With DFT (r2SCAN), we obtain for InZnGe (space group P4/nmm) a wavenumber of the lowest-lying optical phonon at the Brillouin zone centre (negative if imaginary) of -55.94 cm⁻¹.
With rVV10, we obtain for GeSeSO8 (space group Cm) a bulk modulus B_0 of 22 GPa.
Calculations on CdInGaSe2Te2 (space group C2) with r²SCAN+D4 yield a wavenumber of the lowest-lying optical phonon at the Brillouin zone centre (negative if imaginary) of 49.26 cm⁻¹, an ε_∞ (isotropic average) of 7.449 and a static refractive index n(0) averaged over directions of 2.729.
With DFT (PBEsol), we obtain for Sc2GaAl3P6 (space group P31m) an E_form of -0.6 eV atom⁻¹.